When monoclinic InGaP2 (indium gallium phosphide) (space group Cm) is calculated with DFT-r2SCAN, the mean nearest-neighbour (NN) distance of indium for a coordination number of 4 is 2.593 Å.
When orthorhombic In4GaP2As3 (space group Imm2) is calculated with DFT-PBEsol, the mean nearest-neighbour (NN) distance of indium for a coordination number of 4 is 2.596 Å.
We ran r²SCAN+D3(BJ) on monoclinic AlIn5Ga2Te3Se5 (space group Pm) and found that its mean nearest-neighbour (NN) distance of indium for a coordination number of 4 is 2.707 Å and its mean nearest-neighbour (NN) distance of aluminum for a coordination number of 4 is 2.611 Å.
We ran DFT-PBEsol on monoclinic In4PAs2Sb (space group Pm) and found that its mean nearest-neighbour (NN) distance of indium for a coordination number of 4 is 2.664 Å.